Calculated properties

Compound	Space group	Method	Result
Ga₅Ge₂	C2/m	r2SCAN	density 5.10 g/cm³; energy above competing phases 29 meV/atom; cohesive energy 3.11 eV/atom
CuF₆ScSr	C2/m	r2SCAN	density 4.14 g/cm³; energy above competing phases 75 meV/atom; cohesive energy 5.22 eV/atom
Cu₃La₂O₇Sr	Pbam	r2SCAN+U	density 6.68 g/cm³; energy above competing phases 19 meV/atom
CaCo₂LaN₂	P4̄m2	r2SCAN	density 5.75 g/cm³; energy above competing phases 103 meV/atom; cohesive energy 4.94 eV/atom; states at Fermi level 0.51 per eV per atom
Be₂CdO₃	Pca2₁	r2SCAN	density 5.47 g/cm³; cohesive energy 5.21 eV/atom
BInSe₅Sn	P1̄	r2SCAN+rVV10	density 5.57 g/cm³; energy above competing phases 149 meV/atom; cohesive energy 3.53 eV/atom
Fe7AlN2	Fm-3m	r2SCAN	density 6.79 g/cm³; energy above competing phases 281 meV/atom; cohesive energy 4.68 eV/atom; states at Fermi level 0.43 per eV per atom
BaCo3(P2O7)2	P21/c	r2SCAN+U	density 4.13 g/cm³; energy above competing phases -7 meV/atom
CrO₇P₂	P2₁	r2SCAN+U	density 3.19 g/cm³; energy above competing phases 44 meV/atom
LaNiO2	P4/mmm	r2SCAN	density 7.26 g/cm³; energy above competing phases 145 meV/atom; cohesive energy 6.02 eV/atom; states at Fermi level 0.10 per eV per atom
S₃ScTm	Pnma	r2SCAN	density 4.94 g/cm³; energy above competing phases 29 meV/atom
F₂Te	Pnn2	r2SCAN+rVV10	density 5.31 g/cm³; energy above competing phases 396 meV/atom; cohesive energy 2.92 eV/atom
PtHfTeSe6	P2/m	r2SCAN+rVV10	density 7.24 g/cm³; energy above competing phases 34 meV/atom; cohesive energy 4.14 eV/atom
AlCr₂Mn₂	R3̄m	r2SCAN	density 5.66 g/cm³; energy above competing phases 5 meV/atom; cohesive energy 3.54 eV/atom; states at Fermi level 0.26 per eV per atom
CuN₃Ti₂	R3̄m	r2SCAN	density 5.16 g/cm³; cohesive energy 5.86 eV/atom
Ca9La3Ni3Ti5TaN18	Fmm2	r2SCAN	density 4.68 g/cm³; energy above competing phases 60 meV/atom; cohesive energy 5.52 eV/atom; states at Fermi level 0.10 per eV per atom
LaMgSi2	Cmmm	r2SCAN	density 4.20 g/cm³; energy above competing phases -31 meV/atom; cohesive energy 4.37 eV/atom; states at Fermi level 0.21 per eV per atom
Ir2AsO5	Pnma	r2SCAN+rVV10	density 9.87 g/cm³; energy above competing phases 120 meV/atom; cohesive energy 5.00 eV/atom; states at Fermi level 0.20 per eV per atom
LiScO2	I41/amd	r2SCAN	density 3.44 g/cm³; energy above competing phases -68 meV/atom; cohesive energy 6.06 eV/atom
Cu2Ti2O5	P-1	r2SCAN	density 4.85 g/cm³; energy above competing phases 42 meV/atom; cohesive energy 5.83 eV/atom
C₃₂FeHf₂₅Zr₆	Pm3̄m	PBEsol	density 11.58 g/cm³; energy above competing phases 48 meV/atom; states at Fermi level 0.20 per eV per atom
Ni₄O₁₅Sr₈	C2/m	r2SCAN	density 5.51 g/cm³; energy above competing phases 24 meV/atom; cohesive energy 5.06 eV/atom; states at Fermi level 0.17 per eV per atom
AgGe₄Mn₅	P31m	r2SCAN	density 7.39 g/cm³; energy above competing phases 60 meV/atom; cohesive energy 3.55 eV/atom; states at Fermi level 0.42 per eV per atom
Ni₄P₂Sc	P4₂/mnm	r2SCAN	density 6.75 g/cm³; energy above competing phases -34 meV/atom; cohesive energy 5.05 eV/atom; states at Fermi level 0.67 per eV per atom